r2SCAN meta-GGA gives Ti$_4$MoC$_5$ in #194 a volume of 10.1 Å³/atom.
r2SCAN meta-GGA gives TiMoN$_2$ in #62 an energy of formation of -1.10 eV/atom.